reaction Al(Me-amd)(C2H5)2* → Al(Me-amd)(C2H5)* + C2H5* on Al-terminated NiAl(100), Me-amd: N,N'-dimethylacetamidinate / harmonic transition-state theory on optB88-vdW//rev-vdW-DF2 (remark: the same calculation in rev-vdW-DF2 missed its lab check on barriers; a bond is so stretched that an adsorbate may be little more than its pieces) / log10 of the forward rate constant in s⁻¹ at 200 °C: 7.4 / log10 of the forward rate constant in s⁻¹ at 300 °C: 8.3 / log10 of the forward rate constant in s⁻¹ at 400 °C: 9.0
the reaction MoCl4* + SiCl3* → MoCl3* + SiCl4* on Mo/Si-terminated tetragonal MoSi2(110) / harmonic transition-state theory on rev-vdW-DF2 (remark: this method missed its lab check on barriers) / common logarithm of the rate constant of the forward reaction in s⁻¹ per site, at 200 °C and unit coverages: 2.0 / common logarithm of the rate constant of the forward reaction in s⁻¹ per site, at 300 °C and unit coverages: 4.0 / common logarithm of the rate constant of the forward reaction in s⁻¹ per site, at 400 °C and unit coverages: 5.4 / log10 of the reverse rate coefficient in s⁻¹ per surface site at 300 °C, for unit coverages of the reacting species: 10.6
the reaction cyclo[CCCH2CH2CH(O)CCH2CH]* + O* → cyclo[CCCH2CH2CH(O)CCHCH]* + OH* on Ir(100) / harmonic transition-state theory on optB88-vdW//rev-vdW-DF2 (remark: the same calculation in rev-vdW-DF2 missed its lab check on barriers) / common logarithm of the rate constant of the forward reaction in s⁻¹ per site, at 200 °C and unit coverages: 2.2 / common logarithm of the rate constant of the forward reaction in s⁻¹ per site, at 300 °C and unit coverages: 4.1 / common logarithm of the rate constant of the forward reaction in s⁻¹ per site, at 400 °C and unit coverages: 5.4 / log10 of the reverse rate coefficient in s⁻¹ per surface site at 300 °C, for unit coverages of the reacting species: 2.7
reaction Ru(dmpd)2* → Ru(CH3C(CH)CHC(CH2)CH3)(dmpd)* + H* on Ru(0001) precovered with 5.0 O per nm², 1.59 nm² cell, dmpd: 2,4-dimethylpentadienyl / harmonic transition-state theory on rev-vdW-DF2 (remark: this method missed its lab check on clean surfaces' barriers; may be too fast, as any rise to the separated fragments isn't counted) / log10 of the forward rate constant in s⁻¹ at 200 °C: 11.8 / log10 of the forward rate constant in s⁻¹ at 300 °C: 12.1 / log10 of the forward rate constant in s⁻¹ at 400 °C: 12.3
reaction SiN(C(CH3)(NCH(CH3)2))(CH(CH3)2)* → iPr-amd* + Si* on Co/Si-terminated CoSi2(110), iPr-amd: N,N'-diisopropylacetamidinate / harmonic transition-state theory on r²SCAN+rVV10//rev-vdW-DF2 (remark: the same calculation in rev-vdW-DF2 missed its lab check on barriers) / log10 of the forward rate constant in s⁻¹ at 200 °C: 1.5 / log10 of the forward rate constant in s⁻¹ at 300 °C: 3.5 / log10 of the forward rate constant in s⁻¹ at 400 °C: 4.9 / log10 of the reverse rate coefficient in s⁻¹ per surface site at 300 °C, for unit coverages of the reacting species: 6.2
the reaction Rh(C2H4)2(acac)* → Rh(C2H4)(acac)* + C2H4* on Rh(211) precovered with 4.5 Si per nm², 1.78 nm² cell, acac: acetylacetonate / harmonic transition-state theory on RPBE//rev-vdW-DF2 (remark: may be too fast, as any rise to the separated fragments isn't counted) / log10 of the forward rate constant in s⁻¹ at 200 °C: 4.1 / log10 of the forward rate constant in s⁻¹ at 300 °C: 5.6 / log10 of the forward rate constant in s⁻¹ at 400 °C: 6.8 / log10 of the reactive uptake coefficient per gas-surface collision at T = 300 °C: -16.3
loss of one H atom from adsorbed CH3CH2OH to the Mo(110) surface, leaving CH3CH2O* and H*, at a CH2CHCH2 precoverage of 2.7 per nm², 1.12 nm² cell / harmonic transition-state theory on rev-vdW-DF2 (remark: this method missed its lab check on clean surfaces' barriers) / log10 of the forward rate constant in s⁻¹ at 200 °C: 12.3 / log10 of the forward rate constant in s⁻¹ at 300 °C: 12.4 / log10 of the forward rate constant in s⁻¹ at 400 °C: 12.5 / log10 of the reverse rate coefficient in s⁻¹ per surface site at 300 °C, for unit coverages of the reacting species: -1.8
NiCl2* + Si* → NiCl* + SiCl* on Ni(111) / harmonic transition-state theory on rev-vdW-DF2 (remark: this method missed its lab check on barriers; the saddle is only one stage's, and another may be higher; a lower minimum lies just before the saddle; DFT didn't follow the whole path) / common logarithm of the rate constant of the forward reaction in s⁻¹ per site, at 200 °C and unit coverages: 11.1 / common logarithm of the rate constant of the forward reaction in s⁻¹ per site, at 300 °C and unit coverages: 11.3 / common logarithm of the rate constant of the forward reaction in s⁻¹ per site, at 400 °C and unit coverages: 11.5
Al(C2H5)3* → Al(C2H5)2* + C2H5* on Al/Ru-terminated RuAl(110) / harmonic transition-state theory on RPBE//rev-vdW-DF2 / log10 of the forward rate constant in s⁻¹ at 200 °C: 10.0 / log10 of the forward rate constant in s⁻¹ at 300 °C: 10.6 / log10 of the forward rate constant in s⁻¹ at 400 °C: 11.1 / log10 of the reverse rate coefficient in s⁻¹ per surface site at 300 °C, for unit coverages of the reacting species: 6.2 / log10 of the reactive uptake coefficient per gas-surface collision at T = 300 °C: -4.2
elementary step Si2H6* → SiH3SiH2* + H* on NiSi(111) (Ni/Si termination, PF3 precoverage 2.6 nm⁻²), 1.16 nm² cell / harmonic transition-state theory on r²SCAN+rVV10//rev-vdW-DF2 (remark: the same calculation in rev-vdW-DF2 missed its lab check on clean surfaces' barriers; the layer rearranges into a higher form than its reference, and a lower one may exist) / log10 of the forward rate constant in s⁻¹ at 200 °C: 10.5 / log10 of the forward rate constant in s⁻¹ at 300 °C: 10.8 / log10 of the forward rate constant in s⁻¹ at 400 °C: 10.9 / log10 of the reverse rate coefficient in s⁻¹ per surface site at 300 °C, for unit coverages of the reacting species: -1.3